First-principles data

Q: What does ωB97M-V/SMD//B3LYP-D4 give for the rupture of the Si–N linkage upon HF<sub>2</sub>⁻ attack on Si(NH<sub>2</sub>)<sub>3</sub>–NH<sub>2</sub> (a molecular model of silicon nitride) in aqueous media (microsolvated by 3 extra waters, 1 mol/L etchant, associative route) (remark: this method missed its lab check)?
A: The ΔE<sub>el</sub>(separated reactants → reactant complex) is -54.2 kJ/mol, the electronic energy of the Si–F bond-forming first transition state with respect to the separated reactants is -40.7 kJ/mol, the electronic energy of adduct IM1 with respect to the separated reactants is -104.7 kJ/mol, the electronic energy change on forming the second intermediate (an adduct) from the isolated reactants is -106.0 kJ/mol, the electronic energy of TS2 (Si-N bond cleavage) relative to the separated reactants is -75.9 kJ/mol and the relative electronic energy of the product complex (separated reactants set to zero) is -144.8 kJ/mol.

Task: estimate the ωB97M-V/SMD//B3LYP-D4 result for Si–Si bond breaking by NH<sub>3</sub> attack on Si(OH)<sub>3</sub>-SiH<sub>3</sub> in water (cluster model for Si) (microsolvated by 3 extra waters, 1 mol/L etchant, associative route) (remark: this method missed its lab check).
Answer: ΔE<sub>el</sub>(separated reactants → reactant complex) -49.4 kJ/mol, electronic energy of the Si–N bond-forming first transition state with respect to the separated reactants -21.6 kJ/mol, electronic energy of adduct IM1 with respect to the separated reactants -27.8 kJ/mol, ΔE<sub>el</sub>(TS2, Si–Si cleavage) vs. separated reactants 29.7 kJ/mol, electronic energy ΔE of intermediate 2 (after bond scission, with a new group bound to the centre) referenced to the free reactants 18.2 kJ/mol and electronic energy ΔE of the third TS (transfer of H) measured from the isolated reactants 29.3 kJ/mol

Q: What does ωB97M-V/SMD//B3LYP-D4 give for the NH<sub>3</sub>-facilitated reaction of water with SiH<sub>2</sub>(SiH<sub>3</sub>)-SiH<sub>3</sub> (a silicon cluster model) that breaks the Si–Si bond in aqueous solution (microsolvated by 3 extra waters, 1 mol/L etchant, associative route) (remark: this method missed its lab check)?
A: The ΔE<sub>el</sub>(separated reactants → reactant complex) is -23.3 kJ/mol, the electronic energy of the Si–O bond-forming first transition state with respect to the separated reactants is 15.1 kJ/mol, the electronic energy of adduct IM1 with respect to the separated reactants is 9.5 kJ/mol, the ΔE<sub>el</sub>(TS2, Si–Si cleavage) vs. separated reactants is 23.9 kJ/mol, the electronic energy ΔE of intermediate 2 (after bond scission, with a new group bound to the centre) referenced to the free reactants is 21.4 kJ/mol and the electronic energy ΔE of the third TS (transfer of H) measured from the isolated reactants is 30.1 kJ/mol.

Q: What does ωB97M-V/SMD//B3LYP-D4 give for the reaction of OH⁻ with GeH(GeH<sub>3</sub>)<sub>2</sub>-H (a germanium cluster model) in water that breaks the Ge–H bond (adduct-free direct pathway, 1 M etchant, 3 added explicit waters) (remark: this method missed its lab check)?
A: The ΔE<sub>el</sub>(separated reactants → reactant complex) is -23.3 kJ/mol, the ΔE<sub>elec</sub> of the intermediate (bond ruptured, new substituent on the central atom) relative to infinitely separated reactants is 57.1 kJ/mol, the relative electronic energy of TS2 (H transfer, separated reactants as zero) is 67.6 kJ/mol and the relative electronic energy of the product complex (separated reactants set to zero) is -9.5 kJ/mol.